Crystal; Space group; Case; Theory; Remark; Result
Si–O bond cleavage in Si(OH)2F-OSiH3 (a cluster model of SiO2) by aqueous F⁻ in the presence of NH4⁺; -; associative reaction path, 1 M etchant as a preformed complex, 3 added explicit waters; r2SCAN-D4/SMD//B3LYP-D4; "this method missed its lab check; the change with temperature is unreliable"; per-bond log10 TST rate (rate in s⁻¹) for 1 M preassociated etchant at T = 80 °C 3.6
alpha-aluminium oxide; R-3c; carbon-for-oxygen substitution, charge -1, C2 symmetry, local vibrational mode: the highest of 2; r2SCAN meta-GGA; its lab check passed, but had no case like this; change in harmonic wavenumber when the defect's carbon-12 atom is replaced by carbon-13 -29.6 cm-1
(-111)-oriented monoclinic ZrO2 after surface hydroxylation (4.5 × 10¹⁴ OH/cm² in bridging sites); -; "Hf atom (in C7H11HfN; bonded to N and 5 C, and to 2 O of the surface) of the adsorbed product of the step O-H* + O-Hf(C5H5)(NMe2)2* → (O)2Hf(C5H5)(NMe2)* + HNMe2 (earlier: HfCp(NMe2)3 binds at O-H and loses NMe2 as HNMe2), coverage 0.75 × 10¹⁴ cm⁻²"; r2SCAN on r2SCAN+rVV10 geometries; the product may have lower forms; "Bader atomic charge q(Hf) in the electronic ground state 2.37 e; final-state partial charge on Hf from Bader analysis, including the charge of the core hole 2.40 e; core-hole-induced increase in the adsorbate's Bader electron count (overestimates CT) 0.45"
a-InGaZnO (In:Ga:Zn = 3:1:1); -; "Ga atom (bonded to 5 O; 3.70 Å from the defect) at an O vacancy holding one H (charge +1; as H on metal; the missing O was bonded to 1 In and 3 Zn; nearest metals Zn at 2.0 Å, Zn at 2.1 Å, Zn at 2.4 Å, In at 2.5 Å and In at 3.0 Å)"; r2SCAN meta-GGA; "such values missed their lab check; a learned potential made the glass"; "⁷¹Ga NMR quadrupolar coupling parameter C_Q 14.9 MHz; electric field gradient asymmetry parameter 0.59"
CH2CHCHCH adsorbed on Mo(110); -; -; optB88-vdW//rev-vdW-DF2; the same calculation in rev-vdW-DF2 missed its lab check; formation energy w.r.t. CH4(g) + H2(g) 2.30 eV
O-covered Cu(110) at a coverage of 5.6 O atoms/nm², starting from the clean surface; -; reaction H2O(g) → O(surface) + H2(g), in-plane supercell area: 0.72 nm2; RPBE//r2SCAN+rVV10; "r2SCAN+rVV10 missed its lab check; a rebuilt layer, which a real surface needn't reach"; mean reaction energy between zero coverage and this coverage 0.85 eV
reactant complex of the gas-phase protolysis Rh(Me-amd)(CO)2 + HCOOH → Rh(HCOO)(CO)2 + HMe-amd; -; "singlet; HMe-amd: N,N'-dimethylacetamidine, Me-amd: N,N'-dimethylacetamidinate"; ωB97X-D3(BJ); -; "Rh–N separation for the bond that undergoes scission in the reaction 2.07 Å; bond order (Mayer) of the Rh–N bond broken on going from reactants to products 0.84; H–O separation for the bond that undergoes scission in the reaction 1.01 Å; bond order (Mayer) of the H–O bond broken on going from reactants to products 0.90; Rh–O distance (bond formed in the reaction) 3.77 Å; Mayer bond order for the rhodium–oxygen bond established in the course of the reaction 0.00"
Si(100)-(2×1) surface made up of H–Si–Si–OH dimers with all OH groups on one side of the row; -; band of the O-H stretch of OH bonded to Si (one mode per cell) at the reacting site after the step O-H* + MoO2Cl2 → O-MoO2Cl* + HCl, slab model with a cell area of 1.2 nm²; r2SCAN+rVV10; the product may have lower forms; "ω_harm 3782 cm-1; anharmonic frequency (Morse estimate) 3593 cm-1; harmonic frequency of the deuterated isotopologue (D replacing H) 2754 cm-1"